{"formula": "SnSe", "case": "ultrathin sheet", "xc": "optB86b-vdW", "electron affinity χ [eV]": 3.52}